{"compound": "the reaction SiH3CH3* → SiH2CH3* + H* on Co/Si-terminated CoSi(100) precovered with 0.6 iPr-dad per nm²", "system": "1.56 nm² cell, iPr-dad: 1,4-diisopropyl-1,4-diazabutadiene", "method": "harmonic transition-state theory on rev-vdW-DF2", "remark": "this method missed its lab check on clean surfaces' barriers", "log10(k_rev/s⁻¹) at 300 °C, per site at unit coverages": 6.8, "log10 γ (reaction probability per gas-phase collision with the surface, no blocking by the layer, 300 °C)": 0.0}
{"compound": "the reaction SiH3CH3* → CH3* + SiH3* on Si-terminated NiSi2(111) precovered with 5.2 CH3 per nm²", "system": "1.15 nm² cell", "method": "harmonic transition-state theory on RPBE//rev-vdW-DF2", "log10(k_rev/s⁻¹) at 300 °C, per site at unit coverages": -6.1, "log10 γ (reaction probability per gas-phase collision with the surface, no blocking by the layer, 300 °C)": -26.5}
{"compound": "reaction Cu(CF3C(O)CC(CF3)O)(vtms)* → Cu(vtms)* + CF3C(O)CC(CF3)O* on Al/Cu-terminated θ-CuAl2(101)", "system": "vtms: vinyltrimethylsilane, SiC5H12", "method": "harmonic transition-state theory on optB88-vdW//rev-vdW-DF2", "remark": "the same calculation in rev-vdW-DF2 missed its lab check on barriers; the saddle has no imaginary mode on a rigid slab", "log10(k_rev/s⁻¹) at 300 °C, per site at unit coverages": 7.0}
{"compound": "CO* → C* + O* on F-precovered Mo(110) (10.7 F atoms/nm²)", "system": "surface cell area 1.12 nm²", "method": "harmonic transition-state theory on optB88-vdW//rev-vdW-DF2", "remark": "the same calculation in rev-vdW-DF2 missed its lab check on clean surfaces' barriers; the layer has a lower arrangement that the search missed", "log10(k_rev/s⁻¹) at 300 °C, per site at unit coverages": -12.3}
{"compound": "dissociation of adsorbed Ir(CH₂CHCH) into adsorbed Ir and adsorbed CH₂CHCH on Al/Ir-terminated IrAl(110) precovered with 5.9 Al(CH₃)/nm²", "system": "surface cell area 1.02 nm²", "method": "harmonic transition-state theory on RPBE//rev-vdW-DF2", "remark": "the saddle is mainly another motion than the bond's breaking", "log10(k_rev/s⁻¹) at 300 °C, per site at unit coverages": 1.6}
{"compound": "CH₃CH₂I(ads) → C₂H₅(ads) + I(ads) on Rh(111) at an I precoverage of 5.0 nm⁻²", "system": "surface cell area 1.01 nm²", "method": "harmonic transition-state theory on RPBE//rev-vdW-DF2", "log10(k_rev/s⁻¹) at 300 °C, per site at unit coverages": 6.5}
{"compound": "Ir(cod)(Cp)* → Ir(cyclo[CH₂CH₂CHCHCH₂CHCHCH])(Cp)* + H* on Ir(100)", "system": "cod: 1,5-cyclooctadiene", "method": "harmonic transition-state theory on rev-vdW-DF2", "remark": "this method missed its lab check on barriers; an adsorbate's ring lies on the surface, and has nearly left its metal", "log10(k_rev/s⁻¹) at 300 °C, per site at unit coverages": -21.8}
{"compound": "RuCl₄(ad) + Al(CH₃CH(CH₂)CH₃)3(ad) → RuCl₃(ad) + Al(CH₃CH(CH₂)CH₃)3Cl(ad) on RuAl(100) (Al-terminated)", "method": "harmonic transition-state theory on rev-vdW-DF2", "remark": "this method missed its lab check on barriers; a bond is so stretched that an adsorbate may be little more than its pieces; further bonds break past the saddle", "log10(k_rev/s⁻¹) at 300 °C, per site at unit coverages": 6.1}
{"compound": "H transfer from adsorbed SiH₃CH₃ to the surface, leaving adsorbed SiH₂CH₃, on Si-terminated C54-TiSi₂(111) already bearing 3.7 N(CH₃)₂ per square nanometer", "system": "surface cell area 1.36 nm²", "method": "harmonic transition-state theory on RPBE//rev-vdW-DF2", "remark": "the barrier may be too high, as the path starts above the reactants' lowest state; the layer rearranges into a higher form than its reference, and a lower one may exist", "log10(k_rev/s⁻¹) at 300 °C, per site at unit coverages": 7.4, "log10 γ (reaction probability per gas-phase collision with the surface, no blocking by the layer, 300 °C)": -16.0}
{"compound": "reaction Co(iPr-amd)2* + H* → Co(iPr-amd)* + HiPr-amd* on Co(0001)", "system": "HiPr-amd: N,N'-diisopropylacetamidine, iPr-amd: N,N'-diisopropylacetamidinate", "method": "harmonic transition-state theory on r2SCAN+rVV10//rev-vdW-DF2", "remark": "the same calculation in rev-vdW-DF2 missed its lab check on barriers; its magnetic state may differ from rev-vdW-DF2's; DFT didn't follow the whole path", "log10(k_rev/s⁻¹) at 300 °C, per site at unit coverages": 7.2}
{"compound": "the reaction SiH3CH3* → CH3* + SiH3* on Si-terminated NbSi2(10-12) precovered with 16.3 F per nm²", "system": "1.53 nm² cell", "method": "harmonic transition-state theory on r2SCAN+rVV10//rev-vdW-DF2", "remark": "the same calculation in rev-vdW-DF2 missed its lab check on clean surfaces' barriers; the surface itself rearranges; the layer rearranges into a higher form than its reference, and a lower one may exist; the layer has a lower arrangement that the search missed; may include a further rebuilding of the surface; a lower path, on which other bonds change too, may exist", "log10(k_rev/s⁻¹) at 300 °C, per site at unit coverages": -25.7}
{"compound": "the reaction WF6* + Al* → WF5* + AlF* on W(110)", "method": "harmonic transition-state theory on rev-vdW-DF2", "remark": "this method missed its lab check on barriers; the saddle is only one stage's, and another may be higher; DFT didn't follow the whole path", "log10(k_rev/s⁻¹) at 300 °C, per site at unit coverages": -13.2}
{"compound": "reaction Al(C2H5)2(Cp)* → Al(C2H5)2* + (Cp)* on Al-terminated Ni2Al3(10-11)", "method": "harmonic transition-state theory on optB88-vdW//rev-vdW-DF2", "remark": "the same calculation in rev-vdW-DF2 missed its lab check on barriers; the barrier may be too low, as DFT didn't follow the whole path", "log10(k_rev/s⁻¹) at 300 °C, per site at unit coverages": 5.0, "log₁₀ of the surface reaction probability per collision from the gas phase at 300 °C": 0.0}
{"compound": "HCN* dissociation to CH* + N* over N-precovered (12.1 nm⁻²), Si-terminated tetragonal WSi₂(112)", "system": "surface cell area 1.24 nm²", "method": "harmonic transition-state theory on rev-vdW-DF2", "remark": "this method missed its lab check on clean surfaces' barriers; the surface itself rearranges; the layer rearranges into a higher form than its reference, and a lower one may exist; the layer has a lower arrangement that the search missed; the barrier may be too high, as the path starts above the reactants' lowest state; the saddle has no imaginary mode on a rigid slab; counts from the reactant's rearranged layer; the top may be too high, as its layer is in a higher form than the reactant's; may include a further rebuilding of the surface; a lower path, on which other bonds change too, may exist; the barrier may be too low, as DFT didn't follow the whole path", "log10(k_rev/s⁻¹) at 300 °C, per site at unit coverages": -6.5}
{"compound": "dissociation of adsorbed CH₃Cl into adsorbed CH₃ and Cl on Cu(111)", "method": "harmonic transition-state theory on RPBE//rev-vdW-DF2", "log10(k_rev/s⁻¹) at 300 °C, per site at unit coverages": 3.6, "log₁₀ of the surface reaction probability per collision from the gas phase at 300 °C": -9.9}
{"compound": "reaction Ni(iPr-dad)* → Ni* + iPr-dad* on Ni/Si-terminated NiSi(111)", "system": "iPr-dad: 1,4-diisopropyl-1,4-diazabutadiene", "method": "harmonic transition-state theory on rev-vdW-DF2", "remark": "this method missed its lab check on barriers; the surface itself rearranges; the saddle has no imaginary mode on a rigid slab", "log10(k_rev/s⁻¹) at 300 °C, per site at unit coverages": 0.3}